Computed values

## ZrTi3N4 (I4/mmm, tetragonal)
hybrid DFT (HSE06) results
remark: doubtful: it includes the strain energy of another functional's geometry
formation energy per atom: -1.77 eV per atom

## K2UBr6 (Fm-3m, cubic)
DFT (PBEsol) results
magnetic moment: 0.22 μ_B/atom

## InGa3As3Sb (Amm2, orthorhombic)
hybrid DFT (HSE06) results
calculated maximum bandgap in the neighbourhood of the Fermi energy: 0.632 eV
calculated energy separation between the highest filled and lowest empty states: 0.632 eV

## Al2PSb (Fdd2, orthorhombic)
DSH results
calculated bandgap energy: 1.86 eV

## B2 ScZn (Pm-3m, cubic), (110) slab, 7.0 Å film
SevenNet-l3i5 (machine-learned potential) results
surface energy per unit area: 0.89 J m⁻²

## SrCdAsI (R-3m, rhombohedral), ultrathin sheet, 2 layers
HSE12 results
calculated bandgap energy: 1.68 eV

## SrScPd2Al (I-4m2, tetragonal)
DFT (PBEsol) results
cell volume per atom: 21.2 Å³ per atom

## NbW3Se5Te3 (P1), S substituting for Se (site 5 of 5), 1 in 10
hybrid DFT (HSE06) results
DOS within ~0.4 eV of E_F: 0.251 states/eV per atom

## CrMoPt2Ni12 (Cmmm)
SevenNet-l3i5 (machine-learned potential) results
cell volume per atom: 11.7 Å³ per atom

## Hf3PtSe8 (C2/m)
rVV10 results
frequency of the lowest Γ-point optical mode (negative values denote imaginary frequencies): 22.92 cm⁻¹

## Sc4RuPd3 (P4/mmm, tetragonal), (110) slab, 4.5 Å film
hybrid DFT (HSE06) results
remark: doubtful
DOS within ~0.2 eV of E_F: 0.564 states/eV per atom

## LiAl5S4Se4 (P-42m, tetragonal)
DFT (PBEsol) results
formation energy per atom: -0.98 eV per atom